Simulation summary

a-InGaZnO4 model prepared by cooling at 3 K/ps, In atom (bonded to 6 O; 2.61 Å from the defect) at interstitial H (charge +1; as a hydroxyl; nearest metals In at 2.6 Å, Zn at 2.6 Å, In at 2.6 Å, Ga at 2.7 Å and Zn at 2.9 Å)
functional: r2SCAN
remark: such values missed their lab check, which had only other elements; a learned potential made the glass; includes a lasting rearrangement of the glass
nuclear quadrupole interaction constant C_Q(¹¹⁵In): -180 MHz
EFG asymmetry parameter η: 0.74